At the DFT-HSE06 level, Al4 Cu2 Ni1 Ru1 [Pmmm, no. 47] (remark: doubtful: it includes the strain energy of another functional's geometry) shows an enthalpy of formation of -0.56 eV/atom.
At the DFT-HSE06 level, Mo1 Ta4 [C2/m, no. 12] (remark: doubtful: it includes the strain energy of another functional's geometry) shows an enthalpy of formation of -0.06 eV/atom.
At the DFT (LDA) level, Au2 Ba1 Sb2 [P2_1/m, no. 11] shows an enthalpy of formation of -0.62 eV/atom.
At the DFT-HSE06 level, Mo1 Si1 Ti1 [P4/nmm, no. 129] shows an enthalpy of formation of -0.54 eV/atom.
According to PET-OMat-S (machine-learned potential), HfNb3C4 [Cmmm] has an enthalpy of formation of -0.66 eV/atom.
At the DFT-PBEsol level, ordered Sr0.5Ca1.5Si0.5Ge0.5O4 [C2, no. 5] shows an enthalpy of formation of -2.86 eV/atom.
At the DFT-PBEsol level, ordered Nb0.5Ta0.5Al [Cmmm, no. 65] shows an enthalpy of formation of -0.25 eV/atom.
At the DFT-PBEsol level, As2 La3 Se1 [Immm, no. 71] shows an enthalpy of formation of -1.75 eV/atom.
At the PET-OMat-S (machine-learned potential) level, copper germanium sulfide (Cu2GeS3) [P31m, no. 157] shows an enthalpy of formation of -0.25 eV/atom. Experimentally, Cu2GeS3 (Cc) has a formation enthalpy of -213.7 kJ/mol (298 K, EMF).
At the DFT-PBEsol level, CdZn5S4Se2 [P3m1] shows an enthalpy of formation of -0.73 eV/atom.
According to DFT-r2SCAN, Co3 Mn1 [R-3m, no. 166] has an enthalpy of formation of 0.02 eV/atom.
According to MACE-MPA-0 (machine-learned potential), In1 Mn3 Ti6 Tl2 [Cmmm, no. 65] has an enthalpy of formation of -0.14 eV/atom.
According to DFT-PBEsol, Cu1 In2 Sn1 Sr1 [I4mm, no. 107] has an enthalpy of formation of -0.37 eV/atom.
At the MACE-MPA-0 (machine-learned potential) level, Mo3 Nb5 [P4/mmm, no. 123] shows an enthalpy of formation of -0.10 eV/atom.
At the DFT-PBEsol level, Li1 Mg1 N1 [P4_2/mmc, no. 131] shows an enthalpy of formation of -0.56 eV/atom.
At the GAM level, Ca2 Si1 Te4 [I-42m, no. 121] shows an enthalpy of formation of -0.62 eV/atom.
At the DFT-PBEsol level, Al1 N5 Sc2 Y2 [R-3m, no. 166] shows an enthalpy of formation of -1.71 eV/atom.
According to PET-MAD-S 1.6 (machine-learned potential), In4 N5 Ti1 [I-4m2, no. 119] has an enthalpy of formation of -0.40 eV/atom.
At the MACE-MPA-0 (machine-learned potential) level, Li1 S1 Sc1 Te1 [P3m1, no. 156] shows an enthalpy of formation of -1.45 eV/atom.
At the N12 level, Ag1 Ga1 Zn2 [R3m, no. 160] shows an enthalpy of formation of -0.04 eV/atom.
According to DFT-r2SCAN, RbK2TlCl4 [P2/m] has an enthalpy of formation of -1.97 eV/atom.
According to SCAN, ordered YIn1.5Ga1.5N4 [P3m1, no. 156] (remark: doubtful: it includes the strain energy of another functional's geometry) has an enthalpy of formation of -0.60 eV/atom.
At the rVV10 level, Li1 Ni1 Sc1 Si1 [F-43m, no. 216] shows an enthalpy of formation of -0.59 eV/atom.
At the DFT-r2SCAN level, Sc6TeS12 [R-3] shows an enthalpy of formation of -1.61 eV/atom.